DFT results

crystal, symmetry, case, theory, remark, result
HfSiO₄, I4₁/amd, F dopant on an O site, r2SCAN with HSE06 band edges, this method missed its lab check, highest stable defect charge state 1 e; lowest charge state that is stable -1 e
alpha-Bi₂Te₃, -, "B dopant on a Te site, on the 6c site with 3 Bi + 2 Te neighbours at a mean 3.36 Å", DD-RSH-CAM, a further charge may be stable; a charge may not be stable; this method missed its lab check, highest stable defect charge state 3 e; lowest charge state that is stable -2 e
4H-SiC, P63mc, "Ru on C's site, on the 2a site with 4 Si neighbours at a mean 1.89 Å", DD-RSH-CAM, -, highest stable defect charge state 2 e
ZrSiO4, I41/amd, La on Si's site, r2SCAN with HSE06 band edges, a further charge may be stable; this method missed its lab check, highest stable defect charge state 3 e; lowest charge state that is stable -1 e
sinoite (Si₂ON₂), -, As dopant on a Si site, HSE, this method missed its lab check, highest stable defect charge state 1 e
Ge_Se point defect in suspended monolayer 2H-MoSe₂, -, -, HSE, -, "most positive thermodynamically stable charge 0.00 e; stable charge state, min. -1 e"
ZrPbO₃, Pbam, "H dopant on an O site, on the 4g site with 2 Zr + 1 Pb neighbours at a mean 2.21 Å", r2SCAN with HSE06 band edges, this method missed its lab check, highest stable defect charge state 1 e; lowest charge state that is stable -1 e
zinc-blende AlP, F-43m, Mg on Al's site, HSE, a further charge may be stable; not checked against measurements, highest stable defect charge state 0.00 e; lowest charge state that is stable -1 e
beta-Si3N4, P63/m, Mn on Si's site, DD-RSH-CAM, a charge may not be stable; the carriers may be the host's own; this method missed its lab check, highest stable defect charge state 3 e
zinc-blende Ge₀.₅Si₀.₅, -, Ni interstitial, DD-RSH-CAM, a lower state may be missing; this method missed its lab check, highest stable defect charge state 1 e; lowest charge state that is stable 0.00 e
3R-MoS2, R3m, "As on S's site, on the 3a site with 3 Mo neighbours at a mean 2.40 Å", r2SCAN+rVV10 with HSE06 band edges, this method missed its lab check, highest stable defect charge state 0.00 e; lowest charge state that is stable -1 e
ordered Hf₀.₅Zr₀.₅O₂, P1̄, "Bi dopant on a Zr site, an ordered alloy", DD-RSH-CAM, this method missed its lab check, highest stable defect charge state 1 e; lowest charge state that is stable -1 e
ordered In₀.₁₂₅Al₀.₈₇₅N, Cm, "Ni dopant on an Al site, an ordered alloy, on the 2a site with 4 N neighbours at a mean 1.91 Å", r2SCAN with HSE06 band edges, a charge may not be stable; this method missed its lab check, highest stable defect charge state 2 e; lowest charge state that is stable -2 e
InP, -, Cr interstitial, DD-RSH-CAM, a lower state may be missing; a charge may not be stable; a further charge may be stable; this method missed its lab check, highest stable defect charge state 2 e
cubic SrTiO3, Pm-3m, La on Sr's site, DD-RSH-CAM, a further charge may be stable; this method missed its lab check, highest stable defect charge state 1 e; lowest charge state that is stable 0.00 e
2H-WSe₂, P6₃/mmc, Pd dopant on a W site, DD-RSH-CAM, -, highest stable defect charge state 1 e
cubic BAs, F-43m, interstitial Mg, r2SCAN with HSE06 band edges, a lower state may be missing; a further charge may be stable, highest stable defect charge state 2 e; lowest charge state that is stable 0.00 e
rutile SnO₂, P4₂/mnm, Pd interstitial, r2SCAN with HSE06 band edges, a further charge may be stable; a lower state may be missing, highest stable defect charge state 4 e; lowest charge state that is stable 0.00 e
B-Nb2O5, C2/c, Si on Nb's site, DD-RSH-CAM, this method missed its lab check, highest stable defect charge state 3 e; lowest charge state that is stable -1 e
Te-I, -, Cu interstitial, DD-RSH-CAM, a lower state may be missing; this method missed its lab check, highest stable defect charge state 1 e; lowest charge state that is stable 0.00 e
sapphire (Al₂O₃), -, Li dopant on an Al site, DD-RSH-CAM, -, highest stable defect charge state 2 e; lowest charge state that is stable -2 e
alpha-As₂Se₃, -, "Ge dopant on an As site, on the 4e site with 3 Se neighbours at a mean 2.42 Å", HSE, a further charge may be stable; not checked against measurements, highest stable defect charge state 1 e; lowest charge state that is stable -1 e
Si, -, Hf at a substitutional site, HSE, a charge may not be stable, highest stable defect charge state 2 e
GaInZnO₄, R3m, Cr dopant on a Zn site, r2SCAN with HSE06 band edges, the carriers may be the host's own; a charge may not be stable; a further charge may be stable; this method missed its lab check, highest stable defect charge state 4 e
monoclinic ZrO₂, -, Nb dopant on a Zr site, HSE, this method missed its lab check, highest stable defect charge state 1 e; lowest charge state that is stable -1 e
wurtzite CdS, P6₃mc, C dopant on a Cd site, r2SCAN+rVV10 with HSE06 band edges, a further charge may be stable, highest stable defect charge state 2 e; lowest charge state that is stable 0.00 e
orthorhombic Sb2Se3, Pnma, "B on Sb's site, on the 4c site with 6 Se neighbours at a mean 2.95 Å", DD-RSH-CAM, a further charge may be stable; a charge may not be stable, highest stable defect charge state 0.00 e
wurtzite CdSe, -, Br dopant on a Se site, r2SCAN+rVV10 with HSE06 band edges, this method missed its lab check, highest stable defect charge state 1 e; lowest charge state that is stable 0.00 e
rhombohedral GeTe, -, Au dopant on a Ge site, r2SCAN+rVV10 with HSE06 band edges, this method missed its lab check, highest stable defect charge state 0.00 e; lowest charge state that is stable -1 e
c-BN, -, Ru dopant on a B site, HSE, -, highest stable defect charge state 1 e; lowest charge state that is stable -2 e
Al₂MgO₄ spinel, -, Ge dopant on an Al site, r2SCAN with HSE06 band edges, this method missed its lab check, highest stable defect charge state 1 e; lowest charge state that is stable -1 e
tetragonal TiBaO₃, -, W dopant on a Ti site, HSE, the perfect host is probably unstable at 0 K; a further charge may be stable, highest stable defect charge state 2 e; lowest charge state that is stable 0.00 e